Computed values

We ran HSE06 on Cl on O's site next to interstitial H in monoclinic ZrO2 in P21/c (charge +1, spin 1/2, on the O site with 3 Zr at a mean 2.09 Å, about C1 symmetry, nucleus: O with 4 Zr at 2.14 to 2.27 Å, 2.2 Å from the atom with the most spin) (remark: this charge is never the stable one) and found that its ¹⁷O HFC principal value Aii (lowest in magnitude) is -3.34 MHz, its ¹⁷O principal hyperfine coupling constant (middle by magnitude) is 4.25 MHz, its oxygen-17 hyperfine interaction tensor eigenvalue farthest from zero is 5.94 MHz and its core contribution to the ¹⁷O Fermi contact term is 0.82 MHz.

When the Zn-Li pair (Zn_{Ga}–Li_{i}) in beta-Ga2O3 in C2/m, monoclinic (charge +2, spin 1, on the Ga site with 4 O at a mean 1.84 Å, about Cs symmetry, nucleus: O with 3 Ga at 1.86 to 1.99 Å, 2.43 Å from the atom with the most spin, mean of 2 alike) is calculated with HSE06, the ¹⁷O HFC principal value Aii (lowest in magnitude) is -7.23 MHz, the ¹⁷O principal hyperfine coupling constant (middle by magnitude) is -7.34 MHz, the oxygen-17 hyperfine interaction tensor eigenvalue farthest from zero is -52.2 MHz and the core contribution to the ¹⁷O Fermi contact term is 12.7 MHz.

When the Ca-vacancy pair (Ca_{Hf}–V_{O}) in monoclinic HfO2 in P21/c, monoclinic (charge +1, spin 1/2, on the O site with 3 Hf at a mean 2.08 Å, about C1 symmetry, nucleus: O with 3 Hf at 2.02 to 2.15 Å, 2.93 Å from the atom with the most spin) is calculated with HSE06 (remark: this charge is never the stable one), the ¹⁷O HFC principal value Aii (lowest in magnitude) is 0.51 MHz, the ¹⁷O principal hyperfine coupling constant (middle by magnitude) is 0.86 MHz, the oxygen-17 hyperfine interaction tensor eigenvalue farthest from zero is -11.9 MHz and the core contribution to the ¹⁷O Fermi contact term is 3.44 MHz.

We ran HSE06 on the F-Ge pair (F_{O}–Ge_{Al}) in alpha-Al2O3 in R-3c, rhombohedral (charge -1, spin 1/2, about C1 symmetry, nucleus: O with 4 Al at 1.87 to 1.98 Å, 2.89 Å from the atom with the most spin) (remark: this charge is never the stable one) and found that its ¹⁷O HFC principal value Aii (lowest in magnitude) is -60.1 MHz, its ¹⁷O principal hyperfine coupling constant (middle by magnitude) is -60.4 MHz, its oxygen-17 hyperfine interaction tensor eigenvalue farthest from zero is -77.3 MHz and its core contribution to the ¹⁷O Fermi contact term is 3.33 MHz.

We ran HSE06 on Cu incorporated on the Y sublattice (Cu_{Y}) in bixbyite Y2O3 (charge +2, spin 1, on the Y site with 6 O at a mean 2.28 Å, about C1 symmetry, nucleus: O with 4 Y at 2.18 to 2.39 Å, 2.76 Å from the atom with the most spin) (remark: a lower, rearranged state exists) and found that its ¹⁷O HFC principal value Aii (lowest in magnitude) is -0.20 MHz, its ¹⁷O principal hyperfine coupling constant (middle by magnitude) is -2.32 MHz, its oxygen-17 hyperfine interaction tensor eigenvalue farthest from zero is -22.8 MHz and its core contribution to the ¹⁷O Fermi contact term is 7.03 MHz.

When F on O's site next to S on O's site in alpha-quartz SiO2 in P3221 (charge 0, spin 1/2, about C1 symmetry, nucleus: O with 2 Si at 1.60 to 1.61 Å, 2.97 Å from the atom with the most spin) is calculated with HSE06 (remark: this charge is never the stable one), the ¹⁷O HFC principal value Aii (lowest in magnitude) is -47.6 MHz, the ¹⁷O principal hyperfine coupling constant (middle by magnitude) is -47.8 MHz, the oxygen-17 hyperfine interaction tensor eigenvalue farthest from zero is -68.4 MHz and the core contribution to the ¹⁷O Fermi contact term is 4.57 MHz.

We ran HSE06 on Re incorporated on the Ti sublattice (Re_{Ti}) in rutile TiO2 in P42/mnm, tetragonal (charge 0, spin 3/2, about D2h symmetry, nucleus: O with 3 Ti at 1.94 to 1.99 Å, 5.45 Å from the atom with the most spin, mean of 4 alike) and found that its ¹⁷O HFC principal value Aii (lowest in magnitude) is -0.40 MHz, its ¹⁷O principal hyperfine coupling constant (middle by magnitude) is -0.48 MHz, its oxygen-17 hyperfine interaction tensor eigenvalue farthest from zero is -0.58 MHz and its core contribution to the ¹⁷O Fermi contact term is -0.07 MHz.

When F on O's site next to Zn on In's site in bixbyite In2O3 in Ia-3 (charge +1, spin 1/2, on the In site with 6 O at a mean 2.19 Å, about C1 symmetry, nucleus: O with 1 Zn at 2.05 Å and 3 In at 2.24 to 2.39 Å, 2.57 Å from the atom with the most spin) is calculated with HSE06, the ¹⁷O HFC principal value Aii (lowest in magnitude) is 20.5 MHz, the ¹⁷O principal hyperfine coupling constant (middle by magnitude) is 21.1 MHz, the oxygen-17 hyperfine interaction tensor eigenvalue farthest from zero is -178 MHz and the core contribution to the ¹⁷O Fermi contact term is 58.4 MHz.

When N on O's site next to P on Si's site in ZrSiO4 in I41/amd (charge -1, spin 1/2, about C1 symmetry, nucleus: O with 1 Si at 1.61 Å and 2 Zr at 2.19 to 2.21 Å, 2.21 Å from the atom with the most spin) is calculated with HSE06 (remark: this charge is never the stable one), the ¹⁷O HFC principal value Aii (lowest in magnitude) is 3.03 MHz, the ¹⁷O principal hyperfine coupling constant (middle by magnitude) is 7.78 MHz, the oxygen-17 hyperfine interaction tensor eigenvalue farthest from zero is 8.24 MHz and the core contribution to the ¹⁷O Fermi contact term is 0.48 MHz.

When the Cu-N pair (Cu_{Zn}–N_{O}) in wurtzite ZnO in P63mc, hexagonal (charge +3, spin 1/2, about Cs symmetry, nucleus: O with 1 N at 1.25 Å, 1.25 Å from the atom with the most spin) is calculated with HSE06 (remark: may be spin-contaminated), the ¹⁷O HFC principal value Aii (lowest in magnitude) is 42.5 MHz, the ¹⁷O principal hyperfine coupling constant (middle by magnitude) is -81.4 MHz, the oxygen-17 hyperfine interaction tensor eigenvalue farthest from zero is -96.4 MHz and the core contribution to the ¹⁷O Fermi contact term is 69.3 MHz.